Calculated properties

r2SCAN run on ordered Mg0.5Cd0.5S (I-42d) finished: E_f = -1.25 eV/atom
LDA run on LaCuAl6 (P4/mmm) finished: E_f = -0.29 eV/atom
LDA run on CuAuHgSiSe4 (I-4) finished: E_f = -0.20 eV/atom
optB88-vdW run on La3YPSbBi2 (Pm) (remark: doubtful: it includes the strain energy of another functional's geometry) finished: E_f = -1.24 eV/atom